We ran r2SCAN+rVV10 on YF3 in P-3c1 and found that its share of the equilibrium shape on {0001} is 27 %. When KNa2LaPd6B2 in R3m is calculated with r2SCAN meta-GGA, the share of the equilibrium shape on {0001} is 44 %. When NbKO2 in P21/m is calculated with r2SCAN+rVV10, the share of the equilibrium shape on {0001} is 37 %. We ran r2SCAN meta-GGA on Zr5Si3O in P63/mcm (face: (0 0 1)) and found that its share of the equilibrium shape on {0001} is 3 %. When Ti2Pt2Li2O9 in P-1 is calculated with r2SCAN meta-GGA (remark: with most of the surface rearranged), the share of the equilibrium shape on {0001} is 0.0 %. We ran r2SCAN meta-GGA on Na2Ti4O9 in P-3c1 (face: (0 0 1)) and found that its share of the equilibrium shape on {0001} is 42 %. We ran r2SCAN meta-GGA on La2YO3 in P-3m1 and found that its share of the equilibrium shape on {0001} is 5 %. We ran r2SCAN+rVV10 on Rh9Ca2Li3As7 in P-6 (face: (0 0 1)) and found that its share of the equilibrium shape on {0001} is 3 %.